SiGe(110) (F4̄3m)/NaYS₂(101̄4) (R3̄m) heterointerface / r2SCAN+rVV10 with HSE06 band edges / band offset VBM(SiGe) − VBM(NaYS₂): 2.46 eV / band offset CBM(SiGe) − CBM(NaYS₂): 0.285 eV
Pt(111) (Fm3̄m) on top of LaSb(100) (Fm3̄m) / r2SCAN+rVV10 / W_sep: 2.72 J/m2 / shortest interatomic distance across the interface: 2.67 Å / contact potential difference: 1.98 eV
Eu on ZnTe(110) / r2SCAN with HSE06 band edges (remark: this method failed a lab check: a barrier's change between two contacts on one III–V crystal; this method failed a lab check: a barrier's change between two nitrides or other such compounds on Si or Ge) / electron injection barrier: 0.731 eV / hole injection barrier: 1.23 eV
I4/mmm TiAl3(101) on R-3 Zn2SiO4(11-20) / r2SCAN+rVV10 / shortest interatomic distance across the interface: 1.81 Å / dipole potential step across the interface: -1.37 eV